First-principles data

formula & symmetry & case & functional & volume [Å³/atom] \\
\hline
rock-salt calcium selenide & Fm-3m, No. 225 & - & r2SCAN & 26.1 \\
Sr23CuSn4O32 & P2/m, No. 10 & - & r2SCANh & 17.0 \\
Hf3Te & P4/nmm & - & r2SCAN & 24.5 \\
AcBiO3 & P2_1/c, No. 14 & - & r2SCAN+rVV10 & 16.9 \\
Ta27N28 & P-6m2, No. 187 & no spin & r2SCAN & 10.7 \\
Ni2V4O9 & Cc, No. 9 & - & r2SCAN+U & 9.9 \\
RbCr3O8 & C2/m, No. 12 & - & HSE06 & 16.2 \\
K2ZnO2 & Ibam, No. 72 & - & r2SCAN+rVV10 & 16.4 \\
HfZr5N4 & C2/m, No. 12 & - & r2SCAN & 14.5 \\
Y2ZrO5 & C2/c & - & r2SCAN & 13.7 \\
CrCo6Ga5 & Cmmm, No. 65 & - & r2SCAN & 11.7 \\
MgHg2Se3 & Imm2 & - & r2SCAN & 28.4 \\